DFT results

crystal	symmetry	case	method	remark	result
gaseous Fe(iPr-amd)⁺	-	quintet, cation of: (N,N'-diisopropylacetamidinato)iron	ωB97X-D3(BJ)	-	Hirshfeld charge on the Fe atom 0.71 e; Hirshfeld charge on the N,N'-diisopropylacetamidinato ligand 0.29 e; Hirshfeld spin population on the Fe atom 3.61; Hirshfeld spin population on the N,N'-diisopropylacetamidinato ligand 0.39
the second transition state in the aqueous oxidation of the Ge-H bond of Ge(GeH3)F2-H (a cluster model of germanium) by H2O2	-	3 further explicit waters, etchant at 1 mol/L, multistep oxidation; at this point: H-O forms, Ge-H breaks and O-O breaks	ωB97M-V/SMD//B3LYP-D4	probably too high, as this functional overestimates saddles with a long O-O bond	Ge-H Wiberg bond order (bond to the leaving group) 0.64; intrinsic atomic orbital charge on the central Ge 1.20 e; intrinsic atomic orbital charge on the leaving H -0.03 e
polar orthorhombic (Pca21) HfO$_2$ with Y on 6.25% of the cation sites and compensating vacancies on 1.56% of the O sites	-	(001) film, equibiaxial strain +3%, one SQS realization, cell contents Hf$_{30}$Y$_2$O$_{63}$	LDA	not checked against measurements	lattice constant a 5.350 Å; lattice constant b 5.142 Å; lattice constant c 4.933 Å
gas-phase dissociation MoCpCl2⁻ → MoCpCl + Cl⁻	-	-	ωB97M-V//ωB97X-D3(BJ)	not checked against measurements	dissociation energy at 0 K 2.10 eV
amorphous Al$_2$O$_3$ surface bearing 7.2 OH groups per nm²	-	reaction O-[C3H9Si]* + Ru(EtCp)2 → O-Ru(EtCp)* + [C3H9Si]EtCp (Ru(EtCp)2 = bis(ethylcyclopentadienyl)ruthenium) at a full inhibitor layer of (dimethylamino)trimethylsilane (bound by SiMe3(NMe2) + H* → SiC3H9* + C2H7N; 2.7 per nm²), lateral cell area 1.11 nm², under 10 Pa of gas	transition-state theory on ωB97M-V//r2SCAN+rVV10	not checked against measurements; a higher saddle may lie on the way; from a constrained structure, not a true saddle; one patch of a glass that a learned potential made; the slab has a lower form; with estimated vibrations	log10 of the net rate per site in s⁻¹, ignoring competing reactions (150 °C) -43.6; log10 of the net rate per site in s⁻¹, ignoring competing reactions (250 °C) -35.5; log10 of the net rate per site in s⁻¹, ignoring competing reactions (350 °C) -30.1
silicon	Fd-3m	(111) cleavage with N occupying interstitial sites on the fracture plane, 1 N per 4 primitive in-plane unit cells (planar density 1.95 × 10¹⁴ cm⁻²), electrically neutral cell, fracture plane between layers initially 2.36 Å apart	r2SCAN	-	largest atomic magnetic moment (rigidly separated, far apart) 0.26 μB
amorphous In-Zn oxide (In:Zn = 1:5)	-	Zn atom (bonded to 5 O; 2.42 Å from the defect) at interstitial H (charge +1; as a hydroxyl; nearest metals Zn at 2.4 Å, Zn at 2.4 Å, Zn at 2.6 Å, Zn at 2.7 Å and Zn at 2.7 Å)	r2SCAN	not checked against measurements; a learned potential made the glass; without the cell's charged background, about 0.2 eV higher per unit of positive charge; with the core hole its sign may differ	initial-state Zn 1s binding-energy shift (relative to its element's mean in the defect-free film) -0.41 eV; initial-state Zn 1s binding-energy shift (relative to the same atom without the defect) 0.19 eV
zirconia	Pca2$_1$	erbium replacing zirconium	DD-RSH-CAM	this method missed its lab check	highest stable charge 1 e; lowest stable charge -1 e
low-density a-InGaZnO$_4$ model with ρ = 5.24 g·cm⁻³	-	O atom (bonded to 2 Ga and 1 Zn; 3.88 Å from the defect) at interstitial H (charge +1; as a hydroxyl; nearest metals Zn at 2.6 Å, In at 2.6 Å, In at 2.7 Å, Zn at 2.9 Å and Zn at 3.1 Å)	r2SCAN	such values missed their lab check; a learned potential made the glass	quadrupole coupling C_Q of ¹⁷O 4.65 MHz; field-gradient asymmetry η 0.56
single adsorbed manganese atom on bare (0001)-oriented theta-TaN terminated by its tantalum plane	-	-	rev-vdW-DF2	-	distance to the nearest Ta atom (at its lowest site) 2.69 Å; height above the clean surface's outermost atom (at its lowest site) 2.09 Å; Bader charge (at its lowest site) -0.06 e; magnitude of its Hirshfeld spin moment (at its lowest site) 3.88 μB
the aqueous reaction HF + Si(NH2)3(N(SiH3)2) → SiF(NH2)3 + SiH3(NHSiH3)	-	undissociated molecules at 1 mol/L in pure water, no explicit solvent	DLPNO-CCSD(T)/CBS//B3LYP-D4 plus ωB97M-V/SMD solvation	checked against only a few measurements; the continuum hydrates HF too weakly	Gibbs energy of reaction at 25 °C -84.6 kJ/mol
aqueous reaction H3PO4 + [Si(OH)3(OAl(OH)3)]⁻ → Si(OH)3(OP(O)(OH)2) + [Al(OH)4]⁻	-	non-ionized species at 1 mol·L⁻¹ in pure water, solvent not modeled explicitly	LC-ωPBE-D3(BJ)/SMD//B3LYP-D4	checked against only a few measurements	Gibbs energy of reaction at 25 °C 30.5 kJ/mol
uncovered (111) face of iridium	-	Si atom (in C3H9Si; bonded to 3 C, and to Ir of the surface) of the adsorbed product of the step SiHMe3 → SiMe3* + H*, θ = 0.98 nm⁻²	PBEsol ΔSCF on r2SCAN+rVV10 geometries	not checked against measurements; the product may have lower forms	core-level Si 2p3/2 binding-energy shift (relative to Si bonded to H and 3 C in gaseous SiHMe3, after adding the adsorbate-free surface's work function) -1.46 eV
Zn	P63/mmc	slip by 1/3[1-100] on (0001)	RPBE on r2SCAN geometries	not checked against measurements	unstable stacking fault energy (relaxed only along the normal) 100 mJ/m²; fault energy after the whole slip (relaxed only along the normal) 88.1 mJ/m²
amorphous In-Ga-Zn oxide (In:Ga:Zn = 2:2:1)	-	Ga atom (bonded to 4 O at 1.80 to 1.89 Å) (the lower in coupling of 2 such), defect-free, quenched sample 4	LAK on r2SCAN geometries	such values missed their lab check; a learned potential made the glass	quadrupole coupling C_Q of ⁷¹Ga -17.1 MHz
amorphous In-Ga-Zn-O (In:Ga:Zn = 1:3:6)	-	21 Ga atoms, quenched, defect-free, sample ID 3	LAK on r2SCAN geometries	such values missed their lab check; a learned potential made the glass	mean size of the quadrupole coupling C_Q of ⁷¹Ga (over all) 14.4 MHz; mean size of the quadrupole coupling C_Q of ⁷¹Ga (over the 19 bonded to 4 O) 15.2 MHz
SrTiO$_3$ (perovskite, 4 f.u. cell, 1 Hf in place of Ti)	-	(111) film at 0% biaxial strain, space group P1, pseudocubic axes a ≤ b ≤ c, single domain at 0 K and fixed strain	LDA	the same calculation in r2SCAN+rVV10 missed its lab check; a very soft mode makes the permittivity uncertain normal to the film; for one orientation of the dopants; the cell is polar, so this may be a frozen ferroelectric's response; omits the quantum motion that keeps real SrTiO3 non-polar	lowest principal static permittivity 59.6; middle principal static permittivity 180; highest principal static permittivity 267
clean CoO(100) slab	-	ligand transfer O* + SF4 → O-SF3* + F*, which hands F to a top Co atom (originally bonded to 5 O), surface unit cell of 1.42 nm²	r2SCAN+rVV10	-	F-Co distance at the transition state (a bond that the reaction forms) 1.86 Å; S-O distance at the transition state (a bond that the reaction forms) 1.64 Å; S-F distance at the transition state (a bond that the reaction breaks) 2.35 Å; lower bound on the transition state's imaginary frequency 153 cm-1
amorphous In-Ga oxide (In:Ga = 1:5)	-	Ga atom (bonded to 4 O at 1.85 to 1.96 Å), defect-free, quenched sample 2	r2SCAN	such values missed their lab check; a learned potential made the glass	quadrupole coupling C_Q of ⁷¹Ga 27.8 MHz; field-gradient asymmetry η 0.26
SiHOH(ads) → SiOH(ads) + H(ads) on hexagonal MoSi$_2$(10-11) (Si termination)	-	-	r2SCAN+rVV10//rev-vdW-DF2	not checked against measurements	reaction energy (each species adsorbed separately) -0.36 eV
amorphous HfO$_2$ bearing 6.7 OH groups per square nanometer	-	F atom (bonded to Mo, and to Hf of the surface) of intact adsorbed MoF6, θ = 0.84 nm⁻²	r2SCAN+rVV10	one small patch, and a learned potential made the glass; partly dissociated, with a bond stretched by over 18%; a bond of the surface opens	bond length F-Mo 2.24 Å; bond length F-Hf (to the surface) 2.09 Å; height above the adsorbate-free surface's top heavy atom -1.9 Å
bare Ru(0001)	-	reaction Hthd → C11H19O2* + H* (by C-H scission; Hthd = 2,2,6,6-tetramethyl-3,5-heptanedione (enol)), 1.57 nm² cell	r2SCAN+rVV10	not checked against measurements	reaction energy (from the separated reactants to the adsorbed products, with the surface annealed) -2.59 eV
the reaction CH* → C* + H* on Al/Sc-terminated Al3Sc(111) precovered with 14.6 N per nm²	-	1.16 nm² cell	r2SCAN+rVV10//rev-vdW-DF2	not checked against measurements; the surface itself rearranges; the layer rearranges into a lower form than its reference; the layer rearranges into a higher form than its reference, and a lower one may exist; the layer has a lower arrangement that the search missed; may include a further rebuilding of the surface	reaction energy (each species adsorbed separately) -0.97 eV
H-covered Si(001)-2×1, with its top three layers of Ge	-	reaction H* + H* → H2(g) (recombinative desorption) at the two atoms of one dimer (Ge-H and Ge-H), surface cell area 2.36 nm²	HSE06-D3(BJ)//r2SCAN+rVV10	r2SCAN+rVV10 missed its lab check on barriers; a higher saddle may lie on the way; other bonds change too; the surface rearranged as it relaxed	activation barrier 2.27 eV; reverse barrier (from the adsorbed products) 0.96 eV